Calculated properties

| Compound | Space group | Case | observed | Functional | Remark | Result |
|---|---|---|---|---|---|---|
| Li3Cu3Ta2Te8 | R3m, no. 160 | - | - | r²SCAN | - | bulk modulus 18 GPa |
| La8(N3)N4F11 | C2/m, no. 12 | - | - | r2SCANh, of the electrons alone, at long wavelengths | - | RI 1.866; linear birefringence 0.240 |
| HoRuAsO | P4/nmm, no. 129 | - | - | r²SCAN | - | crystal density 9.21 g/cm^3; ΔE vs. competing phases -30 meV/atom; density of states at the Fermi level 0.23 per eV per atom |
| HoTm6S8 | Fm-3m, no. 225 | - | - | r2SCAN, quasi-harmonic to first order | - | r²SCAN orientation-averaged coefficient of linear thermal expansion at 300 K 10.2 ppm/°C; mean αL (r²SCAN, 300–1000 K) 10.8 ppm/°C; r2SCAN-calculated mean Grüneisen constant at 300 K 1.55; (∂P/∂T)_V at 300 K (r2SCAN) 2.82 MPa/K |
| Be2SiS4 | P2_1, no. 4 | - | - | HSE | - | computed minimum direct band gap 3.73 eV |
| LaFe3IrSb12 | R-3, no. 148 | temperature: 300 | - | Boltzmann equation in r2SCAN | - | average κL (r2SCAN, 300 K) 3.18 W m⁻¹ K⁻¹; smallest eigenvalue of the κL tensor at 300 K (r2SCAN-BTE) 3.09 W m⁻¹ K⁻¹; ratio of κL in the most conductive direction to that in the least conductive at 300 K (Boltzmann transport, r²SCAN) 1.09; mean fractional phonon linewidth at T = 300 K from r²SCAN Boltzmann transport calculations 0.87 %; proportion of κL due to wave-like phonon tunnelling at 300 K (Boltzmann equation, r2SCAN) 5.20 % |
| Sr2Bi2O5 | Pnma, no. 62 | - | Sr2Bi2O5 (phase not stated): density = 6.628 g/cm³ (from XRD lattice parameters) | HSE | - | computed minimum direct band gap 3.33 eV; crystal density 6.48 g/cm^3; ΔE vs. competing phases -29 meV/atom |
| CuPS | P6_1, no. 169 | - | - | r2SCAN+rVV10 | - | volume 17.0 Å³ per atom |
| RuRh3Al4 | Im-3m | spin-orbit: if heavy | - | r²SCAN | - | electrical resistivity due to phonon scattering at 300 K in the direction of highest conductivity (r²SCAN plus any spin-orbit coupling correction) 3.03 μΩ-cm; resistivity anisotropy ρ_max/ρ_min (r2SCAN, with any spin-orbit correction) 1.00; Ziman resistivity ρe-ph at T = 77 K (r²SCAN plus SOC correction, if any) 0.30 μΩ-cm; temperature coefficient of the phonon-limited resistivity at 300 K (r2SCAN, with any spin-orbit correction) 0.407 % per K; Drude relaxation time at 300 K (r2SCAN, with any spin-orbit correction) 64.0 fs; ħω_p (r2SCAN, incl. any SOC correction) 5.02 eV |
| Ra3Ti2SnO9 | P-3m1, no. 164 | start: r²SCAN, carriers: holes | - | G0W0@r2SCAN, with spin-orbit coupling where it matters, at 300 K | - | valence-band density of states mass from G₀W₀ 1.42 m₀ |
| KPtSi2P | I4mm, no. 107 | - | - | r2SCAN with spin-orbit coupling | - | average spin splitting at the Fermi level (r2SCAN) 138 meV |
| OsAsS | P2_1, no. 4 | - | - | r2SCAN+rVV10 | - | bulk modulus 184 GPa |
| SbNOF6 | P1, no. 1 | - | - | r2SCAN+rVV10 | - | bulk modulus 22 GPa |
| Lu2GaSi | Amm2, no. 38 | - | - | r²SCAN | - | volume 20.9 Å³ per atom |
| CdGeTe2 | P3m1, no. 156 | - | - | r2SCAN+rVV10 | - | shear elastic modulus 17 GPa; Young's modulus (Y) 45 GPa |
| Nd3Au3As4 (321) surface | I-43d, no. 220 | - | - | r²SCAN | may be polar | surface energy σ 0.90 J/m² |